Calculated properties

AlH(CH₃)₂* → AlH(CH₃)* + CH₃* on Al₃Ta(110) with Al termination and a CH₃ precoverage of 8.6 per nm², lateral cell area: 1.4 nm²
functional: harmonic transition-state theory on optB88-vdW//rev-vdW-DF2
remark: the same calculation in rev-vdW-DF2 missed its lab check on clean surfaces' barriers; an adsorbed state may be short-lived; the layer has a lower arrangement that the search missed; the surface itself rearranges; the layer rearranges into a higher form than its reference, and a lower one may exist; only an estimate, as no saddle converged; may be too fast, as any rise to the separated fragments isn't counted; a reactant or product has no intact minimum
log10 k_fwd (s⁻¹) at 200 °C: 1.9
log10 k_fwd (s⁻¹) at 300 °C: 3.2
log10 k_fwd (s⁻¹) at 400 °C: 4.1

cubic BN (F-43m) with C at 1.56% of the B positions and a dopant density of 1.3 × 10²¹ /cm³, non-SOC calculation, ordered array of charge-neutral dopants, undoped r2SCAN cell parameters, dopant point group 3m
functional: LAK on r²SCAN geometries
remark: not checked against measurements
theoretical average energy of the spin-majority C p gap state, referenced to the valence-band maximum: 3.49 eV
theoretical onset of the majority-spin C p-derived gap state above the VBM: 3.31 eV
theoretical top of the majority-spin C p impurity band in the band gap, measured from the valence band maximum: 3.56 eV
occupancy of the majority-spin C p level in the band gap: 100 %
C projection of the majority-spin C p-like in-gap band: 46 %

gaseous AlMe2(NCO), name: (isocyanato)dimethylaluminium
functional: binary-encounter-Bethe (BEB) theory on G0W0 levels//ωB97X-D3(BJ)
remark: not checked against measurements
total electron-impact ionization cross section Q_ion(12 eV): 0.292 Å²
total electron-impact ionization cross section Q_ion(15 eV): 1.51 Å²
total electron-impact ionization cross section Q_ion(20 eV): 4.64 Å²
total electron-impact ionization cross section Q_ion(30 eV): 9.21 Å²
total electron-impact ionization cross section Q_ion(50 eV): 13.0 Å²
total electron-impact ionization cross section Q_ion(70 eV): 13.8 Å²

amorphous In-Ga-O with In:Ga = 3:1, O atom (neighbours Ga at 1.92 Å (which has 4 O), In at 2.21 Å (5 O), In at 2.32 Å (5 O), In at 2.48 Å (6 O); 3.15 Å from the defect) at an O vacancy holding one H (charge +1; as H on metal; the missing O was bonded to 2 In and 2 Ga; nearest metals Ga at 1.9 Å, In at 2.3 Å, Ga at 2.4 Å, In at 2.5 Å and Ga at 3.4 Å)
functional: LAK on r²SCAN geometries
remark: such values missed their lab check; a learned potential made the glass; the structure isn't a minimum in HSE06; includes a lasting rearrangement of the glass
¹⁷O NMR quadrupolar coupling parameter C_Q: 2.66 MHz
EFG tensor asymmetry: 0.70

hydroxylated (101) face of α-cristobalite SiO₂ with 4.9 OH nm⁻² present as single silanols, band of the O-H stretch of weakly hydrogen-bonded OH bonded to Si (the higher in wavenumber of 2 such; 2 modes per cell) at the reacting site before the step Mo(CO)6 → Mo(CO)5* + CO, A_cell = 1.6 nm²
functional: PBEsol
remark: not checked against measurements; rough, from few k-points
IR intensity per cell summed over both in-plane directions: 810 km/mol

amorphous oxide with a metal composition of In:Ga:Zn = 3:2:1, O atom (bonded to 2 In and 2 Ga; 3.06 Å from the defect) at interstitial H (charge +1; as a hydroxyl; nearest metals Ga at 2.4 Å, In at 2.6 Å, Ga at 2.7 Å, Ga at 3.1 Å and Ga at 3.2 Å)
functional: HSE06 on r²SCAN geometries
remark: such values missed their lab check; a learned potential made the glass; includes a lasting rearrangement of the glass
¹⁷O NMR quadrupolar coupling parameter C_Q: 2.53 MHz

outward diffusion of B at the Sc-terminated ScSi(010) surface, axes c < a < b, 1.7 B atoms/nm², from its most stable site up to 2.15 Å deep to that on the surface
functional: RPBE + harmonic transition-state theory on rescaled rev-vdW-DF2 geometries and vibrations
remark: not checked against measurements; run without spin, though it may be magnetic; metastable, as a structure with a displaced host atom lies over 1 eV lower
log₁₀ rate constant (s⁻¹) at 200 °C: 9.0
log₁₀ rate constant (s⁻¹) at 300 °C: 9.7
log₁₀ rate constant (s⁻¹) at 400 °C: 10.2

ordered Hf₀.₅Zr₀.₅O₂ (Pc, no. 7), gallium–tantalum complex (Ga_Hf–Ta_Hf), ordered alloy, lowest-energy configuration for each charge state
functional: DD-r²SCAN
remark: the supercell may bias an open shell's anisotropy; not checked against measurements
lowest eigenvalue of the elastic dipole tensor in charge state -1, with the Fermi level at the VBM (positive for lattice expansion): -5.4 eV
P_2 (principal elastic dipole components ordered P_1 ≤ P_2 ≤ P_3, positive = expansive), q = -1, E_F = E_VBM: -4.3 eV
most positive principal value of the elastic dipole tensor for charge state -1, Fermi level pinned at the VBM (positive for an expansive defect): 3.0 eV

free-standing α-Al₂O₃ in the corundum structure (R3̄c, (0001) slab, thickness = 7 cation layers), indices on the 4.8×4.8×13.0 Å cell, (2×2) cell, no passivation, 1 substitutional Sc on Al per 78 Å² supercell, dopants at mid-slab
functional: r²SCAN+rVV10
remark: not checked against measurements
dopant-induced mean bond-vector change of cation layer 1 (counted from each surface and averaged over both faces): 0.01 Å
dopant-induced mean bond-vector change of cation layer 2 (counted from each surface and averaged over both faces): 0.01 Å
dopant-induced mean bond-vector change of cation layer 3 (counted from each surface and averaged over both faces): 0.03 Å
dopant-induced mean bond-vector change of cation layer 4 (counted from each surface and averaged over both faces): 0.05 Å

ordered In₀.₅Ga₀.₅As, recoil event initiated on the arsenic sublattice, CuAu-ordered zinc blende, struck atom bonded to 2 Ga and 2 In, 144-atom supercell at 0 K, kick about 3° off [1̄1̄1̄] and 2° off the nearest bond, aimed 0.1 Å wide of the In atom 2.6 Å ahead, single trajectory following a 11.9 eV recoil
functional: r²SCAN molecular dynamics
PE at 62.01 fs, referenced to the perfect lattice: 2.56 eV
PE at 91.34 fs, referenced to the perfect lattice: 6.03 eV
PE at 134.36 fs, referenced to the perfect lattice: 7.75 eV
PE at 201.86 fs, referenced to the perfect lattice: 8.94 eV
PE at 306.86 fs, referenced to the perfect lattice: 8.08 eV
PE at 451.32 fs, referenced to the perfect lattice: 8.09 eV

HO₂⁻ (O-O intact) cleavage of the Ti-N bond of Ti(OH)₃-NH₂ in aqueous solution, a cluster model of the oxidised surface of Ti nitride, pathway other than the lowest located, new ligand first coordinates at the metal center, 3 additional waters treated explicitly, 1 molar etchant
functional: ωB97M-V/C-PCM//B3LYP-D4
remark: this method missed its lab check; the metal has fewer neighbors than in many solids, so may react far more easily than its film; the metal may hold too few waters; ωB97M-V's barriers on metals are below measured ones
activation free energy at 25 °C (largest rise from the reactants or any earlier minimum): 27.4 kJ mol⁻¹

amorphous In-Zn-O with In:Zn = 2:1, O atom (neighbours Zn at 2.05 Å (which has 4 O), In at 2.06 Å (4 O), In at 2.16 Å (6 O), In at 2.24 Å (5 O)), defect-free quenched configuration #1, spectral broadening 1 eV, measured ZnO peak used as the energy calibration standard
functional: LAK with a full core hole on r²SCAN geometries
remark: not checked against measurements; a learned potential made the glass
oxygen K-edge photoabsorption cross section at peak 1 of 4: 0.66 Mb
cross section at the 2nd of 4 maxima in the O K-edge NEXAFS: 0.86 Mb
photoabsorption cross-section σ at the 3rd of 4 O K-edge peaks: 0.85 Mb
absolute height of the 4th of 4 oxygen K-edge XAS peaks: 0.39 Mb

reaction [Ti(H₂O)₆]³⁺ + C₆H₅O₇³⁻ = [Ti(C₆H₆O₇)(OH)(H₂O)₂] + 3 H₂O in water, ligand, in any protonation state: citrate
functional: LC-ωPBE-D3(BJ)/SMD//B3LYP-D4 with no outer waters
remark: the same calculation in ωB97M-V/SMD missed its lab check; the method's mean absolute error on like measurements is 10.4 log units
log10 K_assoc at T = 25 °C: 34.9

first intermediate in the aqueous oxidation of the Si-Si bond of Si(SiH3)F2-SiH3 (a cluster model of silicon) by HO2⁻, 6 further explicit waters, etchant at 1 mol/L, multistep oxidation; at this point: adduct
functional: B3LYP-D4/C-PCM
r(Si–Si_leaving): 2.360 Å
new Si–O bond length: 1.957 Å
bond angle between the newly attached and departing groups: 88 °

N₂O on chlorinated rutile TiO₂(110) (2.6 terminal Cl and 2.6 bridging Cl per nm²), molecular adsorption, coverage 0.87 nm⁻²
functional: r²SCAN+rVV10
minimum N-Ti distance between adsorbate N and surface Ti: 2.38 Å
maximum adsorption-induced N–O bond length change: -0.015 Å
maximum change in N–N bond length upon adsorption: 0.000 Å

short-circuited RuAl(110)/Hf₀.₅Zr₀.₅O₂(001)/RuAl(110) capacitor with a ferroelectric Pca2_1 film, 8 cation layers thick, ordered alloy, CsCl-type RuAl strained to match the film, abrupt interfaces, single domain, polarization relative to cubic fluorite
functional: LDA on r²SCAN+rVV10 geometries
remark: the same calculation in r2SCAN+rVV10 missed its lab check; includes any change in the interface's bonding
Φ_n(P away from electrode) − Φ_n(P toward electrode): -0.05 eV

reactant complex of the gas-phase reaction Hf(MeCp)2(CH3)2 + Si(OH)(CH3)(OSiH3)2 → Hf(OSi(CH3)(OSiH3)2)(MeCp)2(CH3) + CH4, singlet; second reactant: a molecular model of a silanol beside a methyl; surface modeled: a low-k organosilicate
functional: ωB97X-D3(BJ)
Hf–C distance (bond broken in the reaction): 2.29 Å
hafnium-carbon bond order from Mayer analysis for the bond that the reaction breaks: 0.97
H–O distance (bond broken in the reaction): 0.97 Å
hydrogen-oxygen bond order from Mayer analysis for the bond that the reaction breaks: 0.85
separation of the hafnium and oxygen atoms between which the reaction forms a bond: 3.73 Å
Hf-O MBO (bond formed on reaction): 0.06

adlayer of atomic Cu on Al/Cu-terminated η2-CuAl(001) (axes b < c < a), lateral cell area: 1.23 nm²
functional: RPBE//rev-vdW-DF2
remark: not checked against measurements
mean formation energy per adsorbate at 0.8 per nm², against Cu(s): 0.47 eV
mean formation energy per adsorbate at 8.1 per nm², against Cu(s): -0.06 eV
mean formation energy per adsorbate at 20.3 per nm², against Cu(s): 0.04 eV
mean formation energy per adsorbate at 23.5 per nm², against Cu(s): 0.06 eV

ZnInGaO₄ (R3m, no. 160), potassium-on-gallium substitution
functional: DD-RSH-CAM
emission FWHM at 300 K for electron capture in charge state 0: 0.64 eV

BeSe (F-43m), cleavage on the (100) plane, cut between atomic planes 1.29 Å apart, with Se outermost on one side and Be on the other
functional: r²SCAN+rVV10 on r²SCAN geometries
remark: not checked against measurements
ideal cleavage strength (rigid separation, estimated at the opening where the r2SCAN stress peaks): 33.6 GPa

surface-hydroxylated (0001) α-Al₂O₃ (areal density of bridging OH = 15.3 nm⁻²), C atom (in a molecule with no bond to the surface; bonded to 3 C and Pt) of intact adsorbed Pt(MeCp)Me3, surface coverage 0.73 nm⁻²
functional: r²SCAN ΔSCF on r²SCAN+rVV10 geometries
remark: its lab check passed, but had no case like this
C 1s BE (vs. E_vac of the adsorbate-free surface, one-point calibration to experiment): 289.70 eV

Al Σ5 (001) twist GB (fcc) with O, 1 solute atom per 0.80 nm²
functional: RPBE
remark: only its sign in r2SCAN was checked against measurements
Rice-Wang ΔW_sep per solute, most favorable free-surface site on either side of the fracture (< 0 embrittling): -0.14 eV

the reaction Ru(CH2CHCH2)2* → Ru(CH2CHCH2)(CH2CHCH)* + H* on Ru(0001)
functional: harmonic transition-state theory on r²SCAN+rVV10//rev-vdW-DF2
remark: the same calculation in rev-vdW-DF2 missed its lab check on barriers
log10 k_fwd (s⁻¹) at 200 °C: 11.6
log10 k_fwd (s⁻¹) at 300 °C: 11.8
log10 k_fwd (s⁻¹) at 400 °C: 11.9
common logarithm of the rate constant of the back reaction in s⁻¹ per site, at 300 °C and unit coverages: 5.8

Co on Mo's site beside a vacancy of Se in free-standing monolayer 2H-MoSe2
functional: HSE06
remark: such sites, shapes and spins missed their lab check
shortest Co–Se interatomic distance at charge +1: 2.34 Å
net Bader charge of Co in the +1 charge state: 0.42 e
shortest Co–Se interatomic distance at charge 0: 2.32 Å
net Bader charge of Co in the 0 charge state: 0.53 e
shortest Co–Se interatomic distance at charge -1: 2.34 Å
net Bader charge of Co in the -1 charge state: 0.44 e